When a Sb-on-Ga antisite (Sb$_{Ga}$) in chalcopyrite Ga$_2$SbAs (defect formation energy minimized over growth conditions) is calculated with r2SCAN+rVV10 with HSE06 band edges, the formation energy with Fermi level in mid gap is 1.82 eV.
When Al on Ge's site in Cu2CdGeTe2Se2 [C2] (in the growth that favours it most) is calculated with r2SCAN+rVV10 with HSE06 band edges, the formation energy with Fermi level in mid gap is 0.56 eV.